DFT results

baddeleyite (zirconium dioxide), complex formed by fluorine at the oxygen position and an oxygen vacancy, charge -1, on the O site with 4 Zr at 2.15 to 2.27 Å and the O site with 3 Zr at 2.05 to 2.16 Å, atom: Zr with 5 O at 2.10 to 2.25 Å and 1 F at 2.23 Å, 2.0 Å from the defect
functional: r2SCAN
ground-state q_Bader(Zr): 1.77 e
Δq_Bader(Zr) relative to the pristine bulk: -0.89 e

ordered Hf0.5Zr0.5O2 [Pc], complex formed by carbon at the oxygen position and hydrogen in an interstitial position, polar orthorhombic phase, Hf and Zr in alternate (001) planes, charge +3, on the O site with 2 Zr at 2.04 to 2.16 Å and 1 Hf at 2.13 Å, atom: Zr with 6 O at 2.01 to 2.28 Å, 1 H at 2.42 Å and 1 C at 2.54 Å, 2.3 Å from the defect
functional: r2SCAN
ground-state q_Bader(Zr): 2.63 e
Δq_Bader(Zr) relative to the pristine bulk: -0.04 e